DFT results

triclinic NaZnHP2O7 (space group P-1, triclinic) was studied in r²SCAN, where its n-type DOS effective mass equals 0.49 m_0, its effective DOS Nc (T = 300 K) equals 8.5e+18 cm⁻³, its energy separation to the next conduction band equals 2.23 eV, its hole effective mass mp* equals 5.2 m_0, its density-of-states mass md* for holes equals 9.2 m_0 and its effective density of states in the valence band at 300 K equals 7e+20 cm⁻³.
triclinic C26H24MnN6O2S2 (space group P-1, triclinic) was studied in r2SCAN+rVV10, where its formation energy per atom equals -0.10 eV per atom.
MnRuRh4 (space group P4/mmm) was studied in r²SCAN, where its magnetization M equals 0.00 μB per atom.
Within r²SCAN, orthorhombic Y3Si5ON9 (space group Pbcm, orthorhombic) is found to have an Y 4d orbital occupancy per atom of 1.3, an occupied Y 4d band centre relative to the VBM of -2.97 eV, a Si 3p orbital occupancy per atom of 1.1, an occupied Si 3p band centre relative to the VBM of -5.01 eV, an O 2p orbital occupancy per atom of 5.0 and an occupied O 2p band centre relative to the VBM of -4.35 eV.
triclinic Ba3Si2B6O16 (space group P-1, triclinic) was studied in r²SCAN, where its average Bader charge of Ba equals 1.68 e, its average Bader charge of Si equals 3.33 e, its average Bader charge of B equals 2.44 e and its average Bader charge of O equals -1.64 e.
Within r²SCAN, tetragonal TaMo4Si3 (space group I4/mcm, tetragonal) is found to have an imaginary part of the interband dielectric function at 0.5 eV of 107, an imaginary part of the interband dielectric function at 0.75 eV of 60, an imaginary part of the interband dielectric function at 1 eV of 46, an imaginary part of the interband dielectric function at 1.25 eV of 43, an imaginary part of the interband dielectric function at 1.5 eV of 33 and an imaginary part of the interband dielectric function at 2 eV of 23.
monoclinic Bi4As3Te (space group Pm, monoclinic) was studied in r2SCAN+rVV10, where its average Bader charge of Bi equals 0.59 e, its average Bader charge of As equals -0.62 e and its average Bader charge of Te equals -0.50 e.
Cu2O(SO4) (space group C2/m) was studied in r²SCAN, where its convex hull distance ΔE_hull equals 17 meV atom⁻¹, its cohesive energy (E_coh) equals 4.21 eV per atom and its theoretical density equals 4.17 g/cc. As measured, it has a density of 4.17 g/cm³ (dolerophanite, measured specific gravity).
Within r²SCAN, hexagonal Zr3Ti3NiAs2 (space group P-62m, hexagonal) is found to have an ωp of 1.95 eV, an RMS Fermi velocity of 1.85 ×10⁵ m/s, a product of resistivity and mean free path of 26.4 ×10⁻¹⁶ Ω m², a minimum plasma frequency of 1.63 eV, a maximum plasma energy ħω_p of 2.48 eV and a best-axis ρλ of 16.3 ×10⁻¹⁶ Ω m².
monoclinic Rb6IBr2Cl3 (space group C2/m, monoclinic) was studied in r2SCAN+rVV10, where its electron effective mass me* at 25° to [10−1] equals 0.40 m_0 and its electron effective mass perpendicular to that direction equals 0.41 m_0.
Within r2SCAN+rVV10, NaYZnCl6 (space group P-31c) is found to have an average Bader charge of Na of 0.89 e, an average Bader charge of Y of 2.19 e, an average Bader charge of Zn of 1.24 e and an average Bader charge of Cl of -0.72 e.
orthorhombic TiNb5Mn6 (space group Immm, orthorhombic) was studied in r²SCAN, where its C44 equals 75.8 GPa, its C55 equals 167 GPa and its C66 equals 75.3 GPa.
Within r²SCAN, cubic MgZr3C (space group Pm-3m, cubic) (remark: metallic, and in good metals electrons carry most of the heat) is found to have a κe (Wiedemann–Franz, 300 K) of 22 W/m-K, a Pugh ratio (K/G) of 1.40, a longitudinal speed of sound of 6.78 km s⁻¹, a transverse sound velocity of 4.10 km s⁻¹, a mean sound speed of 4.53 km s⁻¹, a Debye temperature of 502 K and a κ_min of 1.2 W/m-K.
Within r2SCAN+U+rVV10, monoclinic MoO(OH) (space group P21/m, monoclinic) is found to have an average on-site plus induced spin moment μs per Mo of 3 μ_B.
Within r²SCAN, orthorhombic Fe2IrB (space group Cmcm, orthorhombic) is found to have a Fe spin moment magnitude (with SOC) of 2.63 μ_B, an Ir spin moment magnitude (with SOC) of 0.43 μ_B, a B spin moment magnitude (with SOC) of 0.15 μ_B and a total spin magnetization with SOC of 5.58 μB per formula unit.
trigonal FeZnSb2 (space group P-3m1, trigonal) was studied in r²SCAN, where its d ln μ/d ln V of the magnetic moment μ equals 1.12 and its B equals 65.4 GPa.
Within r²SCAN, orthorhombic Pt2AuZn8 (space group Immm, orthorhombic) is found to have a Pt 5d orbital occupancy per atom of 9.4, a normalized first moment of the occupied Pt 5d projected density of states about EF of -3.69 eV, an Au 5d orbital occupancy per atom of 9.8, a normalized first moment of the occupied Au 5d projected density of states about EF of -5.51 eV, a Zn 3d orbital occupancy per atom of 10 and a normalized first moment of the occupied Zn 3d projected density of states about EF of -7.69 eV.
Within r²SCAN, monoclinic VAu8Al2 (space group Cm, monoclinic) is found to have an Au–Al nearest-neighbor distance of 2.56 Å and a V–Au nearest-neighbor distance of 2.78 Å.
Within r²SCAN, BaPt4Si12 (space group Im-3) is found to have an average Bader charge of Ba of 1.24 e, an average Bader charge of Pt of -1.62 e and an average Bader charge of Si of 0.44 e.
Within r²SCAN, RbYHg2F8 (space group C2/m) is found to have an energy offset between the first and second valence bands of 0.12 eV.
Within r²SCAN, hexagonal CaMg14Zr (space group P-6m2, hexagonal) is found to have a CIE 1976 lightness of 91, an a* value of 0.00, a CIELAB b* (+ yellow, − blue) of 1 and a chroma in the CIE L*a*b* colour space of 1.
monoclinic MgAu6Ge2 (space group C2/m, monoclinic) was studied in r²SCAN, where its Au 5d orbital occupancy per atom equals 9.7, its normalized first moment of the occupied Au 5d projected density of states about EF equals -4.70 eV, its Ge 4s orbital occupancy per atom equals 1.8, its normalized first moment of the occupied Ge 4s projected density of states about EF equals -8.33 eV, its Ge 4p orbital occupancy per atom equals 2.8 and its normalized first moment of the occupied Ge 4p projected density of states about EF equals -4.10 eV.
monoclinic C18H22Cl4N10O3Re2 (space group C2/m, monoclinic) was studied in HSE06, where its calculated minimum vertical gap between the valence and conduction bands equals 2.67 eV, its calculated Eg^SOC equals 2.56 eV and its calculated lowest direct energy gap with spin–orbit effects equals 2.59 eV.
rhombohedral Ni2CrSnO6 (space group R3, rhombohedral) was studied in HSE06, where its calculated E_gap equals 0.00 eV.
Within r2SCAN+rVV10, trigonal Ba2SrSb2 (space group P-3m1, trigonal) is found to have an energy offset between the first and second valence bands of 1.06 eV.
monoclinic Rb3Ca2BiO6 (space group C2/m, monoclinic) was studied in r²SCAN, where its hole effective mass along a direction 7° from [101] equals 2.8 m_0, its m*h (∥ [10−1]) equals 3.8 m_0 and its b-axis hole effective mass equals 4.2 m_0.
triclinic C11H8Fe2O7S2 (space group P-1, triclinic) was studied in r2SCAN+rVV10, where its ⟨V_Bader⟩(Fe) equals 9.4 Å³, its ⟨V_Bader⟩(H) equals 6.3 Å³, its ⟨V_Bader⟩(C) equals 8.9 Å³, its ⟨V_Bader⟩(O) equals 18.7 Å³ and its ⟨V_Bader⟩(S) equals 22.9 Å³.
rhombohedral Na2AgAcCl6 (space group R3, rhombohedral) was studied in r2SCAN+rVV10, where its Ag–Cl nearest-neighbor distance equals 2.69 Å, its Na–Cl nearest-neighbor distance equals 2.70 Å and its Ac–Cl nearest-neighbor distance equals 2.86 Å.
Within r²SCAN, orthorhombic TiNb2Ir3 (space group Cmmm, orthorhombic) is found to have a volume of 15.6 Å3/atom.
Within r²SCAN, TlCuGaF6 (space group C2) is found to have an electron effective mass me* at 8° to [101] of 18 m_0 and an electron effective mass along the b axis of 30 m_0.
Within r2SCAN+rVV10, Ba3GeCl2 (space group Immm) is found to have a Ba 5p orbital occupancy per atom of 5.9, a normalized first moment of the occupied Ba 5p projected density of states about EF of -14.22 eV, a Ge 4s orbital occupancy per atom of 1.7, a normalized first moment of the occupied Ge 4s projected density of states about EF of -6.94 eV, a Ge 4p orbital occupancy per atom of 4.5 and a normalized first moment of the occupied Ge 4p projected density of states about EF of -0.70 eV.
Within r²SCAN, rhombohedral ScZrB24 (space group R-3m, rhombohedral) is found to have an imaginary part of the interband dielectric function at 3 eV of 10 and an imaginary part of the interband dielectric function at 5 eV of 11.